First-principles data

[DFT (LDA)] As-doped wurtzite Al0.67Sc0.33N (4.17% anion substitution), cell relaxed to zero stress, single Al32Sc16N46As2 SQS, lowest-energy polarization inversion path found with no imposed uniformity, 48 f.u. (remark: not checked against measurements): switching barrier = 67.8 meV per formula unit